{"compound": "As5 B6 Sb1", "space_group": "#8", "method": "GLLB-SC", "mh* (harmonic average over directions) [m₀]": 0.242}
{"compound": "C₂H₂N₆O₄", "space_group": "#14", "system": "at 3 GPa", "method": "r2SCAN+D3(BJ)", "remark": "without LO-TO splitting", "highest optical phonon frequency at Γ [cm⁻¹]": 3212}
{"compound": "Cu2 O2 Pb2 S2 Zn1", "space_group": "#139", "method": "PBEsol", "mean atomic volume [Å³/atom]": 15.3}
{"compound": "Ca1 Nb1 O6 Ra1 Sc1", "space_group": "#216", "method": "MVS", "calculated minimum vertical band gap [eV]": 3.455}
{"compound": "P3 S1 Sc4", "space_group": "#65", "system": "+1.6% biaxial strain in the (100) plane, other dimensions held", "method": "vdW-DF-C09", "density of electronic states g(E) within roughly 0.2 eV on either side of the Fermi level [states/eV per atom]": 0.221, "E_strain [meV/atom]": 7.310, "mean in-plane stress σ∥ (positive = tensile) [GPa]": 3.849}
{"compound": "Mo2 Re2 S3 Te5", "space_group": "#156", "system": "at 1.5 GPa", "method": "r2SCAN", "magnetic moment per atom [μB per atom]": 0.10}
{"compound": "KCoSe2", "space_group": "C2/c", "method": "vdW-DF-C09", "remark": "not the ground state", "magnetic moment per atom [μB per atom]": 0.00}
{"compound": "BaYLiSe₃ (barium yttrium lithium selenide)", "space_group": "#63", "method": "MACE-MPA-0 (machine-learned potential)", "ΔHf [eV atom⁻¹]": -1.84}
{"compound": "Y2Au3Si", "space_group": "Pmm2", "system": "+1% biaxial strain in the (100) plane", "method": "PBEsol", "remark": "doubtful", "E_strain [meV/atom]": 3.472}
{"compound": "Hf₄Ru₈SnGe₃ (hafnium ruthenium tin germanide)", "space_group": "#221", "method": "r2SCAN-L", "mean atomic volume [Å³/atom]": 15.6}
{"compound": "PtNi₃S₆ (platinum nickel sulfide)", "space_group": "#146", "method": "HSE03", "density of electronic states g(E) within roughly 0.4 eV on either side of the Fermi level [states/eV per atom]": 0.476}
{"compound": "La₂GaAl₄Si (lanthanum gallium aluminum silicide)", "space_group": "#38", "method": "r2SCAN", "mean atomic volume [Å³/atom]": 21.6}
{"compound": "Sc-Co-Pt compound Sc₃CoPt₂", "space_group": "#123", "system": "at 12 GPa", "method": "PBEsol", "remark": "doubtful", "largest atomic spin magnetic moment [Bohr magnetons]": 0.358}
{"compound": "Cd2 Se1 Te3 Zn2", "space_group": "#156", "method": "vdW-DF3-opt2", "mean atomic volume [Å³/atom]": 30.4}
{"compound": "Cu₄CdHgBr₈ (copper cadmium mercury bromide)", "space_group": "#38", "method": "HSE06", "a-axis lattice constant [Å]": 8.189, "lattice parameter b [Å]": 8.186, "unit-cell parameter c [Å]": 11.94, "calculated density [g cm⁻³]": 5.005, "⟨dNN⟩ [Å]": 2.507}
{"compound": "C16H10ZnN4O2", "space_group": "P-1", "system": "at 1 GPa", "method": "DD-RSH-CAM", "calculated Eg [eV]": 4.50}